DFT results

PBE gives cubic cadmium telluride (biaxial ε_∥ = +0.5%, (110) plane) an E_strained − E_unstrained of 0.354 meV atom⁻¹ and an average in-plane stress (tensile positive) of 0.312 GPa.